| Crystal | Case | Method | Remark | Work function with the adsorbate [eV] |
|---|---|---|---|---|
| TiN(111) with a complete NH monolayer at the would-be N positions | adsorbed product of the step N-H* + HfCl4 → N-HfCl3* + HCl, surface coverage 1.08 nm⁻² | r²SCAN on r²SCAN+rVV10 geometries | an idealized termination; the product may have lower forms | 5.22 |
| O(2×1)/Mo(110) with threefold-hollow adsorption at θ_O = 0.5 | intact adsorbed HexSH, surface coverage 0.89 nm⁻² | r²SCAN on r²SCAN+rVV10 geometries | at best metastable, as a reacted form is lower | 3.95 |
| bare Cu(111) | intact adsorbed EtI, coverage 1.14 per nm² | r²SCAN on r²SCAN+rVV10 geometries | - | 3.70 |
| bare Ru(0001) | adsorbed product of the step BH3 → BH2* + H*, coverage 0.99 per nm² | r²SCAN on r²SCAN+rVV10 geometries | the product may have lower forms | 4.93 |
| adsorbate-free Ir(111) | intact adsorbed NO, surface coverage 0.98 nm⁻² | r²SCAN on r²SCAN+rVV10 geometries | - | 5.76 |